Calculated properties

Formula & Symmetry & Method & Remark & Formation energy [eV per atom] \\
\hline
rhombohedral KBaI3 & R-3 & GGA-PBE & - & -1.81 \\
cubic SrCaNb2O6 & Fm-3m & MACE-MPA-0 (machine-learned potential) & - & -2.86 \\
orthorhombic FeNiAl12 & Amm2 & GGA-PBE & - & -0.17 \\
Sn4Ta4C5Ge3 & P3m1 & r²SCAN & doubtful: it includes the strain energy of another functional's geometry & 0.40 \\